DFT results

Crystal, Space group, Case, Functional, Remark, Result
TcHfB2, No. 62, -, r2SCAN with the coupling to phonons, -, Sommerfeld constant γ from r2SCAN 4.95 mJ/(mol K²)
WCaN3, No. 12, -, hybrid DFT (HSE06), -, calculated electronic band gap 1.43 eV
HfS5, No. 63, -, vdW-DF3-opt2, -, mean atomic volume 21.7 Å^3/atom
Sn3GeTe4, No. 160, -, r2SCAN+rVV10, -, formation enthalpy -0.21 eV atom⁻¹
Pd2Th5(20-1) surface, No. 15, -, DFT (r2SCAN), -, work function 3.40 eV
Ga2Sr2S5(100) surface, No. 61, -, DFT (r2SCAN), -, surface energy 0.47 J m⁻²
AlV, No. 123, -, DFT (r2SCAN), -, net magnetic moment μ 0.00 Bohr magnetons per atom
AlInO3, No. 194, -, "r2SCAN, at 300 K with vibrations", -, V(300 K) from r2SCAN with phonon contributions 10.97 Å^3/atom
Be3Mn, No. 123, -, DFT (r2SCAN), -, "maximum magnetic moment on an individual atom 1.74 Bohr magnetons; saturation magnetisation μ_0M_s 0.00 T; magnitude of the spin polarization at the Fermi level 0.00 %; lowest energy among non-FM spin configurations, referenced to FM -15 meV per magnetic atom"
Sc2SeS2, No. 71, -, hybrid DFT (HSE06), -, "phonon thermal conductivity along a at 300 K from the BTE with HSE06 force constants 12.42 W/m·K; κ_L along b at 300 K (BTE, HSE06) 9.53 W/m·K; lattice thermal cond. κ_latt ∥ c (T = 300 K, HSE06, Boltzmann eq.) 6.95 W/m·K; thermal-conductivity-weighted median phonon mean free path at 300 K from HSE06 BTE calculations 34.3 nm; mean phonon thermal conductivity κ_ph at 300 K for isotopically pure material (Boltzmann transport, HSE06) 9.75 W/m·K; relative contribution of four-phonon processes to the scattering of heat-carrying modes at 300 K, from the Boltzmann transport equation with HSE06 14.3 %"
Hf4N, No. 221, -, DFT (r2SCAN), -, net magnetic moment μ 0.00 Bohr magnetons per atom
δ-potassium hexafluoroaluminate(111) surface, -, -, r2SCAN+rVV10, -, surface energy 0.46 J m⁻²
SnCdGeAsP, No. 1, -, "r2SCAN with the gap of HSE06, with independent particles", -, Im(ñ) of the film at 193 nm 2.47; Re(ñ) of the film at 193 nm 1.33
Nd2(CN2)3 (neodymium carbodiimide), No. 12, -, hybrid DFT (HSE06), 4f levels left out, calculated direct band gap 3.70 eV; calculated band gap with SOC 3.56 eV
Mn2Na3SbO6, No. 12, start: HSE06, G0W0@HSE06, -, G₀W₀(HSE06) fundamental gap 4.22 eV; smallest direct QP gap between same-spin bands from one-shot GW on HSE06 4.22 eV; CBM spin splitting ΔE_CBM (G₀W₀/HSE06) 0.00 eV; valence band edge spin splitting (HSE06+G0W0) 0.00 eV
Bi2NiMnO6, P21/c, (11-1) surface, DFT (r2SCAN), -, surface energy 0.98 J m⁻²
Ca4Ge4O11, No. 1, -, r2SCAN+rVV10, -, calculated density 4.89 g/cm³; energy above the convex hull of competing phases 139 meV atom⁻¹; cohesive energy of the solid 5.41 eV atom⁻¹
Ni2Ge3O8, No. 166, temperature: 300, r2SCAN+U, -, four-phonon scattering fraction for heat-carrying modes at 300 K from the Boltzmann transport equation with r2SCAN+U 2.6 %; MFP above which phonons contribute half of κ_L at 300 K from the Boltzmann transport equation with r²SCAN+U 65.0 nm
chalcopyrite MgSnAs2, I-42d, -, Boltzmann equation in r2SCAN, -, "proportion of κ_L due to wave-like phonon tunnelling at 300 K (Boltzmann equation, r2SCAN) 0.81 %; max-to-min anisotropy ratio of the phonon thermal conductivity at 300 K from r²SCAN BTE calculations 1.06; κ_lat along the lowest-conductivity axis (T = 300 K, BTE, r²SCAN) 13.70 W/m·K; mean phonon Γ/ω at 300 K (r2SCAN BTE) 0.70 %; mean phonon thermal conductivity at 300 K calculated with the r2SCAN functional 14.0 W/m·K"
PaIn, P-6m2, -, "the Boltzmann equation for a metal (on r2SCAN's electron-phonon coupling, with PBEsol's spin-orbit correction)", -, "electron mean free path λ at 300 K (r2SCAN, with any SOC correction) 8.6 nm; intrinsic (phonon-limited) resistivity ρ at 300 K 10.54 μΩ·cm; electrical resistivity of a square nanowire 8 nm wide at 300 K (r2SCAN, with any SOC correction) 14.8 μΩ·cm; τ_Drude (300 K, r2SCAN, SOC-corrected where applicable) 14.6 fs; r2SCAN electrical resistivity anisotropy ratio (max/min, including any SOC correction) 2.22; electrical resistivity due to phonon scattering at 300 K in the direction of highest conductivity (r²SCAN plus any spin-orbit coupling correction) 8.61 μΩ·cm"
wurtzite-stannite Cu2CdGeS4, Pmn21, -, "AMSET without the carriers' screening of phonons (r2SCAN's bands fitted to HSE06's, with spin-orbit coupling)", -, hole mobility at 600 K (AMSET) 12 cm2/V·s; AMSET-calculated p-type power factor maximized over carrier concentration at 600 K 14.9 μW/(cm K²); AMSET-predicted Seebeck coefficient α at n_h = 10¹⁹ cm⁻³ and T = 600 K 458 uV/K; p-type zT_max at 600 K for an assumed κ_lat 0.57; hole drift mobility along the second-best axis at T = 600 K from AMSET 10 cm2/V·s; inverse hole lifetime due to polar phonons in the impurity-free crystal at 600 K 126.6 per ps
Tl2FeLa6(20-1) surface, No. 12, ISPIN = 1, r2SCAN+rVV10, -, surface energy 0.75 J m⁻²
Al3CuMn2(010) surface, No. 65, -, DFT (r2SCAN), -, surface energy 1.68 J m⁻²
CaNi3C4O12, No. 155, -, hybrid DFT (HSE06), -, "thermal-conductivity-weighted median phonon mean free path at 300 K from HSE06 BTE calculations 13.0 nm; relative contribution of four-phonon processes to the scattering of heat-carrying modes at 300 K, from the Boltzmann transport equation with HSE06 30.0 %"